Computed values

r2SCAN run on CaLaRu2Sn2 (P4mm), ε_biax = +1.5% in the (001) plane finished: εzz (z normal to the (001) plane) = -0.927 %
r2SCAN run on La3AuGa2 (P4/mmm), ε_biax = -1.5% in the (001) plane finished: εzz (z normal to the (001) plane) = 1.957 %
r2SCAN run on TaNi (P4/nmm), ε_biax = -0.75% in the (001) plane finished: εzz (z normal to the (001) plane) = 0.821 %
PBEsol run on CuMnAs (P4/nmm), ε_biax = -2% in the (001) plane (remark: not the ground state) finished: εzz (z normal to the (001) plane) = 1.593 %